Calculated properties

Formula	Symmetry	System	Theory	Remark	Result
gaseous GeH2(PH3)	-	name: dihydrido(phosphine)germanium	binary-encounter-Bethe (BEB) theory on G0W0 levels//ωB97X-D3(BJ)	this method missed its lab check	peak total electron-impact ionization cross section 10.5 Å²
amorphous HfF4	-	ligand transfer F* + CCl4 → Cl* + CFCl3, which hands Cl to a top Hf atom (originally bonded to 6 F), 1.39 nm² cell	r2SCAN+rVV10	one site of one small amorphous model; the saddle may be that of another motion	zero-point correction to the activation barrier (from the adsorbed state) 0.00 eV; zero-point correction to the transition-state energy (relative to the separated reactants) 0.03 eV
Ga3AlP4	P-43m	Ir on Ga's site, an ordered alloy	HSE06	spin-orbit coupling matters here, and is left out; less sure for a partly filled d or f shell; a charge may not be stable	transition level above valence band (-1/-2) 2.11 eV; transition level below conduction band (-1/-2) 0.18 eV
zinc-blende SiGe	-	substitutional manganese impurity at the silicon site, an ordered alloy, charge -1, spin 2, about Cs symmetry, nucleus: Si with 4 Ge at 2.37 to 2.41 Å, 3.95 Å from the atom with the most spin, mean of 3 alike	DD-PBE0 on HSE06 geometries	may be spin-contaminated; the isotropic part lacks core polarization	isotropic ²⁹Si hyperfine coupling a -6.66 MHz; axial ²⁹Si hyperfine coupling b (A∥ = a + 2b) -0.57 MHz
wurtzite GaN	P63mc	B on Ga's site next to O on N's site, charge +1, Cs symmetry, local vibrational mode: the 4th highest of 10, in a phonon gap	r²SCAN	its lab check passed, but had no case like this	isotope shift of the harmonic wavenumber (¹⁸O in place of ¹⁶O at the defect's O) -16.3 cm-1
cubic Y2O3	Ia-3	complex formed by a substitutional fluorine impurity at the oxygen site and a substitutional fluorine impurity at the oxygen site, charge -1, spin 1/2, about C1 symmetry, nucleus: Y with 4 O at 2.19 to 2.34 Å and 1 F at 2.34 Å, with the most spin	HSE06	-	net spin on the atom (in its Voronoi cell) 0.215 electrons; net s spin on the atom (in its PAW sphere) 0.013 electrons; net p spin on the atom (in its PAW sphere) 0.024 electrons; net d spin on the atom (in its PAW sphere) 0.119 electrons; net f spin on the atom (in its PAW sphere) 0.003 electrons
cubic Ru-Al compound RuAl	Pm-3m	yttrium diffusion via vacancies, on the Al sublattice, in a pair with one Al vacancy	r²SCAN	not checked against measurements; a structure wasn't relaxed in its final electronic state; an upper bound; activation energies built on it missed their lab check	migration barrier (in all three dimensions) 3.67 eV; top of the highest hop in which the guest moves (above the lowest guest-vacancy pair) 2.61 eV
(101) facet of SiO2 in the α-cristobalite phase capped with 4.9 OCH3 per nm²	-	In atom (in C2H6In; bonded to 2 C, and to O of the surface) of reacted InMe3 (split into C2H6In (on O) and C2H6 (with CH3 from the slab, with no bond to the surface)), adsorbed at a surface density of 0.61 × 10¹⁴ per cm²	HSE06 ΔSCF on r2SCAN+rVV10 geometries	not checked against measurements; other products may be lower	core-level In 3d5/2 binding-energy shift (relative to In bonded to 3 C in gaseous InMe3) -0.90 eV
otherwise clean InN(10-10) surface	-	reaction C2H5* → H* + C2H4(g) (β-hydride elimination; the group's β H atom goes to a surface N atom that is three or more bonds from its site) at two bonded surface atoms (In-C2H5 and N-H), periodic surface cell, 1.61 nm²	HSE06-D3(BJ)//r2SCAN+rVV10	not checked against measurements	activation barrier 1.34 eV
amorphous phase of In-Ga-Zn-O with 10:1:1 cation stoichiometry	-	Ga atom (bonded to 5 O at 1.84 to 2.21 Å), pristine, quenched model 7	r2SCAN with semicore states	such values missed their lab check; a learned potential made the glass	quadrupole coupling C_Q of ⁷¹Ga 20.2 MHz
Zn2SnO4 (P4122) containing 7.7×10²⁰ cm⁻³ substitutional Ga on Zn sites (3.12% site fraction)	-	dopants: neutral and periodic, site neighbors: 6 O, lattice: undoped r2SCAN, site symmetry: 2, SOC: off	TASK on r2SCAN geometries	not checked against measurements; another form is close in energy, and other methods may prefer it	shift of the valence band edge on doping (aligned at the host's cores) -0.023 eV; spectral weight kept by the valence band edge 92 %; share of the valence band edge on Ga 0.0 %; shift of the conduction band edge on doping (aligned at the host's cores) -0.093 eV; spectral weight kept by the conduction band edge 99 %; share of the conduction band edge on Ga 1.4 %
hydroxylated monoclinic ZrO2(001) surface (7.5 bridging OH/nm²)	-	Si atom (in C3H9Si; bonded to 3 C, and to O of the surface) of the adsorbed product of the step O-H* + SiMe3(NMe2) → O-SiMe3* + HNMe2, adsorbed at a surface density of 0.93 × 10¹⁴ per cm²	r2SCAN ΔSCF on r2SCAN+rVV10 geometries	its lab check passed, but had no case like this; the product may have lower forms	core-level Si 2p3/2 binding energy (from the vacuum level of the adsorbate-free surface, calibrated to one measured line) 105.50 eV